HSE06, on the structure from r2SCAN+rVV10 gives AgBSe2 in I-42d an ε∞ (HSE06) of 7.51. PBEsol with the coupling to phonons gives B20 TcSi a Sommerfeld coefficient of 4.77 mJ/(mol K²). r2SCAN predicts that orthorhombic SnNi₃ in Pmmn has an elastic shear modulus of 67 GPa and a modulus of elasticity of 179 GPa. HSE06+D3 gives orthorhombic InYSe₃ in Cmc2₁ a ΔEf of -1.4 eV atom⁻¹. Meep, on r2SCAN+U with the gap of HSE06 gives monoclinic FeLiGe₂O₆ in C2/c a wire-grid extinction ratio (ER) at λ = 193 nm of 13.1 dB and a wire-grid polarizer transmittance at 193 nm of 47 %. r2SCAN predicts that monoclinic In₂Ag₂GeS₆ in Cc has a ΔEf of -0.5 eV atom⁻¹. PBEsol gives trigonal HfScN in P3m1 an elastic shear modulus of 44 GPa and a modulus of elasticity of 120 GPa. Boltzmann transport with scattering in proportion to the density of states (r2SCAN's bands fitted to HSE06's, with spin-orbit coupling) gives monoclinic Sn₂Cd₂AsP₃ in C2 (temperature: 900, bands: hse06, doping: 19) a S (ne = 10¹⁹ cm⁻³, T = 900 K, τ⁻¹ ∝ DOS) of -79 uV/K and a thermopower at 900 K for 10¹⁹ cm⁻³ hole doping with a scattering rate proportional to the density of states of 330 uV/K. r2SCAN predicts that monoclinic ZnMg₂Te₃ in Cc has a r2SCAN high-frequency relative permittivity of 5.76. r2SCAN+rVV10 predicts that triclinic ReHg₂O₅ in P1̄ has a magnetic moment per atom of 0.0 μB/atom. Boltzmann equation in PET-MAD, on a structure that the potential relaxed and DFT didn't gives monoclinic GaScO₃ in C2/m (temperature: 300) a proportion of lattice thermal conductivity due to interband phonon tunnelling at 300 K (Boltzmann transport, machine-learned interatomic potential) of 1.55 %, a four-phonon scattering fraction for heat-carrying phonons at 300 K (BTE, MLIP) of 4.5 %, a MFP below which phonons contribute 50% of κ_lat at 300 K (ML potential, BTE) of 52.2 nm, a κL along a at 300 K (MLIP, BTE) of 14.70 W m⁻¹ K⁻¹, a bb component of the lattice thermal conductivity tensor at 300 K (BTE with MLIP force constants) of 28.57 W m⁻¹ K⁻¹ and a κph ∥ c (300 K, BTE, ML potential) of 16.89 W m⁻¹ K⁻¹. r2SCAN gives Ho2IrCu in P21/m a r2SCAN plasma frequency of 3.85 eV, a r2SCAN resistivity of a square wire of width 8 nm at 300 K of 40.7 micro-ohm cm, a ρph(77 K) from Ziman's resistivity formula of 7.68 micro-ohm cm, a Drude relaxation time at 300 K (r2SCAN) of 9.0 fs, a phonon-limited temperature coefficient of resistivity α (r2SCAN, 300 K) of 0.344 % per K and a r2SCAN electrical resistivity anisotropy ratio (max/min) of 1.88.